* bare RuAl(110), ordered monolayer of the thiol C11H24S (R-SH → RS* + ½ H2, R = undecyl), 5.32 molecules per nm², 2 per cell: rev-vdW-DF2 (remark: r2SCAN+rVV10's magnetism here may be an artefact) n(gauche) for the tail bonds 0 per cell, number of adsorbate–surface bonds averaged over the molecules 2 per molecule, average S–Ru bond length (molecule–surface) 2.35 Å
* clean rutile TiO₂(110), ordered monolayer of the phosphonic acid C11H25O3P (R-PO(OH)2 → RPO3H* + H*, R = undecyl, H* on a surface anion), 5.23 molecules per nm², 2 per cell: rev-vdW-DF2 (remark: sensitive to the slab's thickness; not every molecule is bonded to the surface; protons moved, so the layer isn't quite the equation's product) n(gauche) for the tail bonds 0 per cell, number of adsorbate–surface bonds averaged over the molecules 1 per molecule, average O–Ti bond length (molecule–surface) 2.08 Å